{"formula": "ferroelectric Pca2_1 Hf0.5Zr0.5O2(001) film sandwiched between Ta-terminated TaN(111) electrodes under short-circuit conditions", "case": "8 cation planes thick, ordered alloy, rock-salt TaN strained to fit the film, abrupt single-domain model, polarization counted from cubic fluorite, with 1 O added for each outermost cation at its top interface, polarized toward the top interface", "xc": "spin-polarized r2SCAN+rVV10 on geometries relaxed without spin", "remark": "not checked against measurements; an electrode reconstructed; an electrode reconstructed in the reference capacitor; includes any change in the interface's reconstruction", "O insertion energy at the stoichiometric interface (μO from O2 at 0 K, no correction applied) [eV per O added]": -4.86}
{"formula": "parallel-plate capacitor of wurtzite-type AlN(0001) with both Pt(111) plates grounded", "case": "8 cation planes thick, fcc Pt strained to fit the film, single domain, with 1/3 O added for each outermost cation at its top interface, polarized away from the top interface", "xc": "PBEsol on r2SCAN+rVV10 geometries", "remark": "not checked against measurements; an electrode reconstructed; an interface reacted; an electrode reconstructed in the reference capacitor; includes any change in the interface's reconstruction", "O insertion energy at the stoichiometric interface (μO from O2 at 0 K, no correction applied) [eV per O added]": -2.24}